HfSnSe2Te2 (space group P-3m1) / r²SCAN+D3(BJ) / D(E) averaged from about 0.4 eV below to about 0.4 eV above EF: 0.142 states/eV per atom
TiCrMnAl (space group F-43m) / optB86b-vdW+SOC / magnetization M: 1.0 μB/atom
Zr4RuN2 (space group Cmcm), Hf substituting for Zr (next to 2 N and 2 Ru), 1 in 16 / r²SCAN+SOC / substitutional energy: 0.0 eV
Fe2Ge8As3P5 (space group P1) / DFT-r2SCAN / directionally averaged hole effective mass (harmonic mean): 2.258 m_0 / median optical transition energy: 3.517 eV
Mg2IrSi2 (space group P4/mbm), neutral Mg vacancy, 40-atom cell / DFT (LDA) / D(E) averaged from about 0.4 eV below to about 0.4 eV above EF: 0.247 states/eV per atom
Zr2VS4Te2 (space group Cm) / GAM / calculated bandgap: 0.0 eV
InGa2P2Sb (space group Imm2), (010) surface, 8.2 Å film / DFT-r2SCAN / surface energy per unit area: 0.6 J/m²
RuNi3Al4 (space group Cmmm), Cu(Ru) center, on 1 of 4 sublattice sites / DFT-HSE06 / D(E) averaged from about 0.4 eV below to about 0.4 eV above EF: 0.306 states/eV per atom
MgPd14In (space group P4/mmm), neutral Pd vacancy (site 3 of 5), 32-atom cell / v2-sregTM / D(E) averaged from about 0.4 eV below to about 0.4 eV above EF: 1.187 states/eV per atom
ordered In0.625Ga0.375As (space group P3m1), Fe(Ga) center, on 1 of 6 sublattice sites / DFT-r2SCAN / net μ_spin per cell: 4.946 μ_B / maximum site-projected spin moment: 3.635 μ_B
LaAs2 (space group P21/c), (010) surface plane, t_film = 10.2 Å / DFT-r2SCAN / surface energy per unit area: 0.8 J/m²
Mg2LaZn2Sn2, (11-20)-oriented slab, approximately 9 Å thick, indexed in the ordered unit cell, with Li on the outermost Mg sites / DFT-HSE06 / work function: 3.7 eV
HfZrCS (space group P-6m2), F(C) center, on 1 of 8 sublattice sites / r²SCAN+SOC / D(E) averaged from about 0.4 eV below to about 0.4 eV above EF: 0.286 states/eV per atom
BaSiTe3 (space group P-1), (100) surface plane, t_film = 5.6 Å / DFT-HSE06 / valence band maximum below the vacuum level: 5.4 eV
ScHfPd4Ga2 (space group P-6m2), O(i)[0] center, 32-atom supercell / DFT-r2SCAN / D(E) averaged from about 0.4 eV below to about 0.4 eV above EF: 0.479 states/eV per atom
ZrTa2N (space group P4/nmm), (100) surface plane, t_film = 6.6 Å / DFT-r2SCAN / surface energy per unit area: 2.7 J/m²
NbTi2Te6 (space group C2/m), free-standing 2D crystal, 1-layer slab / SevenNet-0 (machine-learned potential) (remark: doubtful: it includes the strain energy of another functional's geometry) / heat of formation: -0.7 eV atom⁻¹
LaZnAl (space group C2/m) / DFT-r2SCAN / cell length a: 10.75 angstrom / unit-cell parameter b: 4.663 angstrom / c-axis length: 7.693 angstrom / D_calc: 5.546 g/cm³ / average distance from each atom to its closest neighbor: 2.824 angstrom / mean nearest-neighbour (NN) distance of aluminum for a coordination number of 4: 2.735 angstrom
ZrPd6Bi (space group P4/mmm), Pd(Bi)[0] center, 32-atom supercell / DFT-PBEsol / D(E) averaged from about 0.4 eV below to about 0.4 eV above EF: 0.420 states/eV per atom
BaCaRuAlO6 (space group F-43m) / DFT-r2SCAN (remark: not the ground state) / incompressibility: 183 GPa
TiWB2 (space group Amm2), W(Ti)[0] center, 28-atom host supercell, chemical potentials taken from the elemental phases / DFT-r2SCAN / formation energy E_f: 1.5 eV
Sn3TeO4Br2 (space group Amm2) / DFT-PBEsol / incompressibility: 48 GPa
CeScSb (space group I4/mmm), (100) surface, 8.8 Å film / DFT-PBEsol (remark: doubtful) / D(E) averaged from about 0.2 eV below to about 0.2 eV above EF: 3.506 states/eV per atom / degree of spin polarisation around EF: 64.39 % / maximum site-projected spin moment: 1.296 μ_B
NaAuC2 (space group P4/mmm), (110) surface plane, t_film = 7.9 Å / DFT-PBEsol / electron affinity χ: 4.0 eV
Zr6Al2P (space group P31m), Zr(Al)[0] center, 54-atom supercell / DFT-r2SCAN / average outward relaxation of the first-neighbor shell around the defect: 0.065 angstrom / max. displacement of host atoms: 0.072 angstrom
MnB (space group I41/amd) / DFT-r2SCAN / cell length a: 2.963 angstrom / c-axis length: 15.31 angstrom
Co, (0001)-oriented slab, roughly 15 Å in thickness, outermost Co sites occupied by Cu / DFT-r2SCAN / magnetization M: 1.7 μB/atom
PtCuAl (space group P-3m1), (11-20) surface plane, t_film = 4.2 Å / rev-vdW-DF2 / work function: 4.9 eV
Mg2Rh5AlB2 (space group P4/mbm) / PET-OMAD-S (machine-learned potential) / incompressibility: 184 GPa
LiInW2O8 (space group C2/c), Cu(Li) center, on 1 of 4 sublattice sites / vdW-DF2 (remark: doubtful: it includes the strain energy of another functional's geometry) / substitutional energy: 3.5 eV
BaSbAs (space group P3m1) / DFT-PBEsol / average volume per atom: 31 Å³ per atom
RbKAuP (space group Amm2), K(i)[0] center, 32-atom host supercell, chemical potentials taken from the elemental phases / DFT-HSE06 (remark: doubtful: it includes the strain energy of another functional's geometry) / formation energy E_f: 2.4 eV